Computed values

| Compound | Space group | Case | Method | Remark | a_iso(²⁷Al) [MHz] | Axial part b of the aluminum-27 hyperfine interaction (A∥ = A_iso + 2b) [MHz] |
|---|---|---|---|---|---|---|
| alpha-aluminum oxide | R3̄c | fluorine–fluorine defect pair (FO–FO), charge -1, spin 1/2, about C1 symmetry, nucleus: Al with 5 O at 1.89 to 2.07 Å, 2.61 Å from the atom with the most spin | HSE06 | this charge is never the stable one; the isotropic part lacks core polarization | 594 | 19.4 |
| wurtzite AlN | P63mc | C on N's site next to Zr on Al's site, charge +1, spin 1/2, about C3v symmetry, nucleus: Al with 4 N at 1.89 to 1.90 Å, 2.87 Å from the atom with the most spin | DD-PBE0 on HSE06 geometries | the isotropic part lacks core polarization | 6.54 | 0.34 |